{"compound": "Li4Cl3Br", "space_group": "R-3m", "system": "(11-20) surface, 9.3 Å film", "method": "PBE", "ionisation energy [eV]": 6.4}
{"compound": "SrCuP", "space_group": "P63/mmc", "system": "neutral Cu vacancy, 24-atom cell, from the pure elements", "method": "PET-OMat-S (machine-learned potential)", "defect formation enthalpy ΔH_f [eV]": 0.6}